PBEsol gives tetragonal CsRbOsCl$_{4}$Br$_{2}$ in I-4m2, #119 a magnetic moment of 0.22 μB/atom. PBEsol gives orthorhombic vanadium monotelluride in Cmcm, #63 (+2.4% uniaxial strain along [100], other dimensions held) a magnetic moment of 0.00 μB/atom. r2SCAN predicts that orthorhombic Cs$_{2}$CuMnI$_{5}$Cl in Fmm2, #42 (spins parallel) has a magnetic moment of 0.40 μB/atom. SCAN predicts that tetragonal Mn3AuN in P-4m2 (biaxial ε∥ = +3%, (110) plane) has a magnetic moment of 0.00 μB/atom. TPSS predicts that trigonal MnCo$_{3}$Ga$_{2}$ in P-3m1, #164 has a magnetic moment of 0.77 μB/atom. PBEsol gives rhombohedral CoWF$_{6}$ in R-3, #148 (on the lattice of CoCrF6) a magnetic moment of 0.12 μB/atom. rev-vdW-DF2 gives β-oxygen in R-3m, #166 (at 0.5 GPa) a magnetic moment of 1.00 μB/atom. HSE06 predicts that K2LiTiCl6 in P-3m1 has a magnetic moment of 0.10 μB/atom. MS-PBEl gives tetragonal manganese aluminum in P4/mmm, #123 a magnetic moment of 1.27 μB/atom. MVS predicts that tetragonal Mn$_{2}$Co$_{4}$AlGe in P4/mmm, #123 (+3% uniaxial strain along [001], other dimensions held) has a magnetic moment of 1.36 μB/atom. r2SCAN predicts that rhombohedral RaMoF$_{6}$ in R-3m, #166 (-2% biaxial strain in the (11-20) plane) has a magnetic moment of 0.25 μB/atom. vdW-DF2 gives InTi4NiSe8 in F-43m a magnetic moment of 0.19 μB/atom. r²SCAN+rVV10 gives CoPt5Zn4 in P4/mmm (+1% biaxial strain in the (001) plane, other dimensions held) a magnetic moment of 0.25 μB/atom. PBEsol gives orthorhombic CoCu$_{3}$ in Cmcm, #63 (spins parallel) (remark: doubtful) a magnetic moment of 0.36 μB/atom. r2SCAN gives cubic AgNaVF$_{6}$ in F-43m, #216 a magnetic moment of 0.11 μB/atom. PBEsol gives tetragonal USbBi in P4/nmm, #129 (+1.2% biaxial strain in the (100) plane) a magnetic moment of 0.65 μB/atom.